First-principles data

r²SCAN+SOC gives monoclinic RbTlPdF3Br (space group Pm, #6) a ΔE_mix vs. Amm2 Rb2PdF3Br and Amm2 Tl2PdF3Br of -0.355 meV/atom.